amorphous SiO₂ with 4.1 OH/nm², reaction Mo(cht)(CO)3 → Mo(cht)(CO)2* + CO (Mo(cht)(CO)3 = tricarbonyl(cycloheptatriene)molybdenum) at a full inhibitor layer of trimethoxy(propyl)silane (bound by Si(nPr)(OMe)3 + H* → SiC5H13O2* + CH4O; 2.8 per nm²), 1.45 nm² cell
functional: rev-vdW-DF2//r2SCAN+rVV10
remark: not checked against measurements; a structure isn't fully relaxed; from a constrained structure, not a true saddle; one patch of a glass that a learned potential made; the slab has a lower form
transition-state energy (relative to the separated reactants): 4.54 eV
activation barrier (from the adsorbed state): 5.09 eV
shift of the transition-state energy by the inhibitor (inhibited less uninhibited surface, each at its best site): 3.71 eV

V_O near the a-Al₂O₃/a-SiO₂ interface, 2.1 Å into the amorphous Al2O3 from interface 2, at a site bonded to 3 Al, Fermi level at the VBM of amorphous Al2O3, against O2 molecules
functional: r²SCAN
remark: one site in one model; not checked against measurements
formation energy (charge 0): 5.86 eV
formation energy (charge -1): 10.10 eV
formation energy (charge -2): 14.45 eV

gas-phase abstraction Ru(PhEt)(chd) + CH3 → Ru(cyclo[CH2CHCHCHCHCH])(PhEt) + CH4, PhEt: ethylbenzene, chd: 1,3-cyclohexadiene
functional: ωB97M-V//ωB97X-D3(BJ)
Eckart tunneling factor at the highest transition state (100 °C): 5.4
Eckart tunneling factor at the highest transition state (200 °C): 2.7
Eckart tunneling factor at the highest transition state (300 °C): 2
Eckart tunneling factor at the highest transition state (400 °C): 1.6

Si₀.₅Ge₀.₅(100)(2×1) with one Cl per dimer atom, etch step (*Ge)(*Si)SiCl2 → the surface without it + SiCl2(g) (SiCl2 leaving; once the site has reacted with 1 Cl2), 1.22 nm² cell
functional: HSE06-D3(BJ)//r2SCAN+rVV10
remark: r2SCAN+rVV10 missed its lab check on desorption; includes the strain of a crowded layer; one random arrangement of the alloy
reaction energy (to the separated products): 2.13 eV
desorption energy of the gaseous product: 0.40 eV